Simulation summary

4H-SiC (space group P63mc), sulfur-nitrogen pair (S_{C}–N_{i}), 4H polytype, charge 0, spin 1/2, on the hexagonal site of C, about C1 symmetry, nucleus: Si with 4 C at 1.88 to 1.89 Å and 1 Si at 2.63 Å, 2.63 Å from the atom with the most spin / HSE06 (remark: this charge is never the stable one; the isotropic part lacks core polarization) / smallest-magnitude principal value of the ²⁹Si hyperfine tensor: 0.13 MHz / ²⁹Si hyperfine parameter A_2 (principal values ordered by magnitude): 7.10 MHz / largest-magnitude principal component of A(²⁹Si): 7.36 MHz
c-Si, boron-nickel pair (B_{Si}–Ni_{i}), charge 0, spin 1/2, about Cs symmetry, nucleus: Si with 4 Si at 2.36 to 2.40 Å and 1 Ni at 2.77 Å, 2.77 Å from the atom with the most spin / HSE06 (remark: the isotropic part lacks core polarization) / smallest-magnitude principal value of the ²⁹Si hyperfine tensor: -23.0 MHz / ²⁹Si hyperfine parameter A_2 (principal values ordered by magnitude): -23.1 MHz / largest-magnitude principal component of A(²⁹Si): -29.1 MHz
sinoite (Si2N2O), boron-nitrogen pair (BSi–NO), charge +1, spin 1/2, about C1 symmetry, nucleus: Si with 4 N at 1.66 to 1.77 Å, 1.75 Å from the atom with the most spin / HSE06 (remark: the isotropic part lacks core polarization) / smallest-magnitude principal value of the ²⁹Si hyperfine tensor: 27.0 MHz / ²⁹Si hyperfine parameter A_2 (principal values ordered by magnitude): 29.2 MHz / largest-magnitude principal component of A(²⁹Si): 34.2 MHz
zinc-blende Si0.5Ge0.5, cobalt at an interstitial site (Co_{i}), an ordered alloy, charge 0, spin 3/2, about Td symmetry, nucleus: Si with 4 Ge at 2.40 Å, 9.9 Å from the atom with the most spin, mean of 12 alike / HSE06 (remark: the isotropic part lacks core polarization) / smallest-magnitude principal value of the ²⁹Si hyperfine tensor: -1.13 MHz / ²⁹Si hyperfine parameter A_2 (principal values ordered by magnitude): -1.24 MHz / largest-magnitude principal component of A(²⁹Si): -1.50 MHz
ordered Hf0.5Zr0.5O2 (space group Pc), silicon-silicon pair (SiHf–SiHf), polar orthorhombic phase, Hf and Zr in alternate (001) planes, charge +1, spin 1/2, about C1 symmetry, nucleus: Si with 4 O at 1.64 to 1.67 Å, part of the defect, 2.88 Å from the atom with the most spin / HSE06 (remark: a lower, rearranged state exists; the isotropic part lacks core polarization) / smallest-magnitude principal value of the ²⁹Si hyperfine tensor: 1.85 MHz / ²⁹Si hyperfine parameter A_2 (principal values ordered by magnitude): 2.81 MHz / largest-magnitude principal component of A(²⁹Si): 3.09 MHz
alpha-quartz SiO2 (space group P3221), Hf on Si's site next to N on O's site, charge +2, spin 1/2, about C1 symmetry, nucleus: Si with 3 O at 1.58 to 1.70 Å and 1 N at 1.80 Å, 1.8 Å from the atom with the most spin / HSE06 (remark: the isotropic part lacks core polarization) / smallest-magnitude principal value of the ²⁹Si hyperfine tensor: 12.3 MHz / ²⁹Si hyperfine parameter A_2 (principal values ordered by magnitude): 16.5 MHz / largest-magnitude principal component of A(²⁹Si): 17.7 MHz